ZrIr2Ni (P4/mmm) | MS1 (remark: doubtful: it includes the strain energy of another functional's geometry) | E_f -0.6 eV atom⁻¹
Sc₄BBr₃Cl₂ (C2/m, No. 12) | TM (remark: doubtful: it includes the strain energy of another functional's geometry) | E_f -1.6 eV atom⁻¹
CoPt4Cu5 (P-1) | DFT-r2SCAN | E_f -0.1 eV atom⁻¹
SrRhCoAs2 (I-4m2) | DFT-PBEsol | E_f -0.7 eV atom⁻¹
ordered Mo₀.₅W₀.₅Co₂Ni (Cmmm, No. 65) | DFT-r2SCAN | E_f 0.1 eV atom⁻¹
Ba₂YO₃F (P4/nmm, No. 129) | BLYP | E_f -3.5 eV atom⁻¹
AuAsS₄ (P1̄, No. 2) | rVV10 | E_f 0.0 eV atom⁻¹
intermetallic BaSr₂Au₆ (P6/mmm, No. 191) | N12 (remark: doubtful: it includes the strain energy of another functional's geometry) | E_f -0.5 eV atom⁻¹
intermetallic ScPd₄ZnGa₂ (Immm, No. 71) | DFT-r2SCAN | E_f -0.7 eV atom⁻¹
β-tellurium trioxide | MS0 (remark: doubtful: it includes the strain energy of another functional's geometry) | E_f -1.0 eV atom⁻¹; vs measured: formation enthalpy -348 kJ/mol (298 K)
Ta3NbPt4Si4 (Pm) | DFT-PBEsol | E_f -0.8 eV atom⁻¹
niobium carbide Nb₃C₂ (P4/mbm, No. 127) | DFT (LDA) | E_f -0.3 eV atom⁻¹